intermetallic Ti₃Mo₃Ga₄ (space group Amm2)
functional: LAK
near-Fermi-level density of states (DOS, window half-width ≈ 0.4 eV): 0.410 states/eV per atom

Si₄GeC (space group Pm), Ga atom occupying a Si lattice site (site 7 of 8), 1-in-24 replacement
functional: GFN1-xTB (tight binding)
near-Fermi-level density of states (DOS, window half-width ≈ 0.4 eV): 0.254 states/eV per atom

Sr2FeO3Cl (space group P4/nmm)
functional: PBEsol
remark: not the ground state; doubtful
near-Fermi-level density of states (DOS, window half-width ≈ 0.4 eV): 0.276 states/eV per atom
spin polarization P close to the Fermi level: -57.94 %

α-MoGe₂
functional: PBE
near-Fermi-level density of states (DOS, window half-width ≈ 0.4 eV): 0.153 states/eV per atom

Ta₃CN₂ (space group R32), Bi atom occupying a Ta lattice site, 1-in-12 replacement
functional: r2SCAN
near-Fermi-level density of states (DOS, window half-width ≈ 0.4 eV): 0.272 states/eV per atom

VWS₃Se (space group P3m1), Cr atom occupying a vanadium lattice site, 1-in-4 replacement
functional: r2SCAN+rVV10
near-Fermi-level density of states (DOS, window half-width ≈ 0.4 eV): 0.215 states/eV per atom
spin polarization P close to the Fermi level: -55.91 %
net μ_spin per cell: 2.721 μ_B
maximum spin magnetic moment on a single atom: 1.738 μ_B

MnCoP (space group Pnma)
functional: PBEsol
near-Fermi-level density of states (DOS, window half-width ≈ 0.4 eV): 0.538 states/eV per atom
spin polarization P close to the Fermi level: -14.76 %
maximum spin magnetic moment on a single atom: 2.476 μ_B

lanthanum yttrium copper antimonide (LaYCu₂Sb₄) (space group P4mm), Ba atom occupying a La lattice site, 1-in-4 replacement
functional: r2SCAN+D3(BJ)-ATM
near-Fermi-level density of states (DOS, window half-width ≈ 0.4 eV): 0.295 states/eV per atom

Si3GeSn2 (space group P3m1), neutral Ge interstitial, 24-atom cell
functional: LDA
near-Fermi-level density of states (DOS, window half-width ≈ 0.4 eV): 0.196 states/eV per atom

TaSi₄C₅ (space group P3m1), N atom occupying a C lattice site (site 5 of 5), 1-in-20 replacement
functional: PBEsol
near-Fermi-level density of states (DOS, window half-width ≈ 0.4 eV): 0.272 states/eV per atom

tantalum molybdenum selenide (TaMoSe₄) (space group P6̄m2), Br atom occupying a Se lattice site (next to 3 Ta), 1-in-16 replacement
functional: r2SCAN+D3(BJ)-ATM+SOC
near-Fermi-level density of states (DOS, window half-width ≈ 0.4 eV): 0.223 states/eV per atom

tungsten hafnium selenide (WHfSe₄) (space group P1)
functional: vdW-DF2
near-Fermi-level density of states (DOS, window half-width ≈ 0.4 eV): 0.605 states/eV per atom

scandium tantalum boride (ScTaB₄) (space group Pmmm), P atom occupying a B lattice site (site 1 of 2), doped with 25% phosphorus
functional: PBEsol
near-Fermi-level density of states (DOS, window half-width ≈ 0.4 eV): 0.386 states/eV per atom

PtCoO2 (space group R-3m)
functional: LDA
near-Fermi-level density of states (DOS, window half-width ≈ 0.4 eV): 0.309 states/eV per atom

intermetallic TiWCo₆ (space group P4/mmm)
functional: r2SCAN
near-Fermi-level density of states (DOS, window half-width ≈ 0.4 eV): 0.821 states/eV per atom

Nb2CN (space group P-6m2)
functional: revTPSS
near-Fermi-level density of states (DOS, window half-width ≈ 0.4 eV): 0.493 states/eV per atom

ordered W₀.₂₅Mo₀.₇₅N (space group P6̄m2), neutral missing N atom (next to 6 Mo), supercell of 32 atoms
functional: PBE
near-Fermi-level density of states (DOS, window half-width ≈ 0.4 eV): 0.413 states/eV per atom

B2 NiMn (space group Pm-3m), Pt substituting for Ni, 1 in 16
functional: r2SCAN
near-Fermi-level density of states (DOS, window half-width ≈ 0.4 eV): 0.519 states/eV per atom
spin polarization P close to the Fermi level: -40.30 %
net μ_spin per cell: 74.95 μ_B
maximum spin magnetic moment on a single atom: 3.709 μ_B

zirconium titanium nitride (Zr₄Ti₄N₅) (space group P4̄m2)
functional: PBEsol
near-Fermi-level density of states (DOS, window half-width ≈ 0.4 eV): 0.579 states/eV per atom

anti-CdI2-type Ti2O (space group P-3m1), V substituting for Ti, 5.56% V
functional: WC
near-Fermi-level density of states (DOS, window half-width ≈ 0.4 eV): 0.455 states/eV per atom

intermetallic LiMg₂Pt (space group Fm3̄m), neutral missing Li atom, supercell of 32 atoms
functional: r2SCAN
near-Fermi-level density of states (DOS, window half-width ≈ 0.4 eV): 0.329 states/eV per atom

TiHfS₂Se₂, nanosheet
functional: r2SCAN
remark: doubtful
near-Fermi-level density of states (DOS, window half-width ≈ 0.4 eV): 0.094 states/eV per atom

cobalt phosphide (CoP) (space group Pnma)
functional: LDA
near-Fermi-level density of states (DOS, window half-width ≈ 0.4 eV): 0.483 states/eV per atom

Si₆C₅Ge (space group Pmm2), Al atom occupying a Si lattice site (site 3 of 4), 1-in-24 replacement
functional: PBEsol
near-Fermi-level density of states (DOS, window half-width ≈ 0.4 eV): 0.057 states/eV per atom